First-principles data

Formula	Space group	System	Theory	Remark	Result
K3BSb2	C2/c	-	rSCAN	-	computed band gap 1.31 eV
rock salt yttrium mononitride	-	uniaxial strain ε = +2% along [001]	r2SCAN	-	energy relative to the unstrained cell 5.056 meV/atom; uniaxial stress, positive in tension 5.328 GPa
niobium monophosphide	Pnma	-	LDA	doubtful: it includes the strain energy of another functional's geometry	formation energy -0.83 eV per atom
HfTiZr2S8	C2	-	r²SCAN+D3(BJ)	-	formation energy -1.79 eV per atom
RhIn	C2/m	-	PBEsol	-	formation energy -0.31 eV per atom
RuCu2	Cmcm	-	r²SCAN-L	-	density of states within about 0.2 eV of the Fermi level 1.024 states/eV per atom
HfFeNi6	P4/mmm	uniaxial strain ε = +2% along [001]	r2SCAN	-	density of states within about 0.2 eV of the Fermi level 0.533 states/eV per atom; spin polarisation near the Fermi level -65.37 %; largest spin moment on one atom 3.279 μB
CaLaAuSSe2	Cmcm	P = 4 GPa	r2SCAN	-	lattice constant a 4.054 Å; lattice constant b 13.10 Å; lattice constant c 10.58 Å; density 6.688 g/cm³; mean distance to the nearest neighbour 2.673 Å; shortest distance from Au to its first shell of neighbours 2.554 Å
C5N4	R3c	+3% biaxial strain in the (11-20) plane	r²SCAN+rVV10	-	median energy of the optical transitions 8.561 eV; energy relative to the unstrained cell 1.268 meV/atom; mean in-plane stress, positive in tension 0.807 GPa
Y3Sc3AsS5	Cm	-	r²SCAN+rVV10	-	formation energy -2.20 eV per atom
zirconium(IV) molybdate	P-3m1	uniaxial strain ε = +2% along [11-20]	TM	doubtful: the cells may differ in a second way, such as a distortion that only some of them made, so their differences needn't come from the stated change	computed smallest direct gap 3.136 eV
ordered HgS0.125Se0.875	P3m1	-	Stillinger-Weber (force field)	-	elastic constant C44 17.51 GPa; Poisson's ratio (Hill average) 0.338; longitudinal speed of sound in a polycrystal 3.112 km/s; transverse speed of sound in a polycrystal 1.539 km/s; elastic Debye temperature 169.9 K
SbAs3Se6	P21/m	-	HSE06+D3(BJ)	-	computed smallest direct gap 1.121 eV
ordered Zn0.5Cd0.5Te	P-4m2	uniaxial strain ε = +1.5% along [110]	r2SCAN	-	computed band gap 1.32 eV
α-calcium difluoride	-	uniaxial strain ε = -1% along [111]	r2SCAN	-	electron effective mass 0.56 electron masses
KCd2Ge2As3	R-3m	-	PBEsol	-	formation energy 0.00 eV per atom